When TaBO4 (I41/a) is calculated with r²SCAN, the energy of formation is -2.7 eV/atom.
When Sr7Cu16HgO24 (Pmm2) is calculated with r2SCAN+U, the energy of formation is -1.5 eV/atom.
We ran r²SCAN on Fe2VSi (Ama2) and found that its energy of formation is -0.2 eV/atom.
When a neutral N vacancy in Be3NbN3 (P-6m2) is calculated with r²SCAN, the change of the net moment by a vacancy is 1 μB.
We ran r²SCAN on the (20-1) facet of Mg2Ag3Ga (Cmmm) and found that its surface energy is 0.8 J/m2.
We ran r²SCAN on BaLu2Hf4S12 (Cmcm) and found that its electronic permittivity by r2SCAN is 5.94.
We ran HSE06 on K4Pd(PO4)2 (C2/m) and found that its volume is 17 Å³/atom.
We ran r2SCAN+rVV10 on CaPb2S3 (C2/m) and found that its net moment is 0.0 μB/atom.